Within DFT-PBE, TiVO4 (P21/c, no. 14) (uniaxial strain ε = -0.8% along [100]) is found to have a magnetic moment of 0.17 Bohr magnetons per atom. Within DFT-r2SCAN, Mn3Fe3GaGe (P4mm, no. 99) (+2.25% equibiaxial strain in (001)) is found to have a magnetic moment of 2.03 Bohr magnetons per atom. Within DFT-PBEsol, Mg14CuMnO16 (P4/mmm, no. 123) (remark: doubtful) is found to have a magnetic moment of 0.12 Bohr magnetons per atom. WCr3O12 (Pmm2, no. 25) (using the WRe3O12 cell parameters) was studied in DFT (LDA), where its magnetic moment equals 0.00 Bohr magnetons per atom. Co2Pd (P-3m1) (+1.5% biaxial strain in the (0001) plane) was studied in DFT-PBEsol, where its magnetic moment equals 1.25 Bohr magnetons per atom. Pt3Fe (Pm-3m) (on the lattice of Ni3Fe) was studied in PW91, where its magnetic moment equals 0.79 Bohr magnetons per atom. Measurements on unstrained Pt3Fe (disordered fcc, Fm-3m) find a saturation moment per atom of 1 μB (disordered by cold working, low temperature). CoAg2Cu (P-6m2, no. 187) ((0001) biaxial strain, ε_∥ = +1%, ε_⊥ = 0) was studied in DFT-PBE, where its magnetic moment equals 0.44 Bohr magnetons per atom. Within DFT-PBE, a 2D sheet of CrSe2 (chromium diselenide) (remark: not the ground state) is found to have a magnetic moment of 0.73 Bohr magnetons per atom. Within revPBE, FeCoNi2 (Pmmm) is found to have a magnetic moment of 1.41 Bohr magnetons per atom. Within DFT-PBEsol, Sc2Os2O7 (Fd-3m, no. 227) is found to have a magnetic moment of 0.10 Bohr magnetons per atom. Within DFT-PBE, Pd7Ni2Cu19 (P4/mmm) is found to have a magnetic moment of 0.00 Bohr magnetons per atom. Within DFT (LDA), Co2Pt3Ni (C2/m, no. 12) is found to have a magnetic moment of 0.85 Bohr magnetons per atom.